First-principles data

We ran MACE-MPA-0 (machine-learned potential) on Ca2LaYGa4Si3Ge (Cm) and found that its VRH shear modulus G is 39.86 GPa, its VRH-averaged elastic modulus E is 97.47 GPa, its highest Gamma-point phonon wavenumber of the calculated cell is 318.1 cm⁻¹, its enthalpy of mixing ΔH_mix from the C2/m end members Ca2LaYGa4Si4 and Ca2LaYGa4Ge4 is 0.016 meV/atom, its Hill-averaged Poisson ratio is 0.223 and its speed of sound (longitudinal, polycrystalline) is 4.887 km s⁻¹.
When a neutral niobium-on-zinc antisite defect in Nb4ZnC2P (P-6m2, No. 187) (32-atom supercell) is calculated with r2SCAN, the average outward displacement of the defect's nearest neighbors is 0.002 angstrom and the maximum host-atom displacement is 0.062 angstrom.
We ran PBEsol on Ba2MgH6 (111) (Fm-3m, No. 225) (13.8 Å thick film) and found that its ionization potential (IP) is 3.7 eV.
We ran PBEsol on Ta3NbRu2 (Amm2) and found that its ΔEf is -0.2 eV per atom.
We ran SCAN+rVV10 on a platinum substitutional on palladium (site 1 of 3) in Pd3Ni5Ge4 (Pm, No. 6) (1 out of 6) (remark: doubtful: it includes the strain energy of another functional's geometry) and found that its ΔE_sub is 0.1 eV.
When Ge substituting for Al (next to 6 Al, 2 Cu, 1 Mo and 3 W) in W3MoCu2Al10 (P4/mmm) (1 in 20) is calculated with r2SCAN, the ΔE_sub is 0.8 eV.
When Hf6Al2N (Fm-3m, No. 225) is calculated with PBEsol, the lowest q = 0 optical phonon frequency ν_opt (minus sign if imaginary) is 71.45 cm⁻¹.
We ran AM05 on a neutral molybdenum-on-tantalum antisite defect in TaNbMoRh (F-43m, No. 216) (32-atom cell, μi = μi(pure element)) (remark: doubtful: it includes the strain energy of another functional's geometry) and found that its E_f is 1.0 eV.